According to r2SCAN + spin-orbit coupling, electrons in Bi2Cu2O2TeS (space group P4mm) (remark: The undoped crystal's own electrons and holes change the coefficient by 10 μV/K or more up to 10¹⁹ per cm³ at 300 K, up to 10²⁰ at 600 K and up to 10²⁰ at 900 K, and the second set's often at heavier doping and lower temperature too. Those values, of which some even have their sign reversed, hang on the gap, and on giving electrons and holes the same relaxation time. r2SCAN usually makes a gap too narrow. HSE06 gives these bands a gap of 0.27 eV) has a Seebeck coefficient (1e+18 cm⁻³ doping, 900 K) of 4 μV/K, a Seebeck coefficient (1e+19 cm⁻³ doping, 900 K) of -2 μV/K, a Seebeck coefficient (1e+20 cm⁻³ doping, 900 K) of -54 μV/K and a Seebeck coefficient (1e+21 cm⁻³ doping, 900 K) of -96 μV/K.